## Pb4CdS3Se2 (I4/mmm, no. 139)
HSE06 hybrid DFT results
calculated minimum direct band gap: 1.369 eV

## Cd5Sr (F-43m, no. 216)
HSE06 hybrid DFT results
mean atomic volume: 26.0 A^3/atom

## RuW5Mo6 (Immm, no. 71), using the Ta6W5Ru cell parameters
DFT (PBEsol) results
density of states N(E) averaged over approximately EF ± 0.4 eV: 0.815 states/eV per atom

## AuLiBr2 (R-3m, no. 166)
SevenNet-0 (machine-learned potential) results
mean atomic volume: 28.8 A^3/atom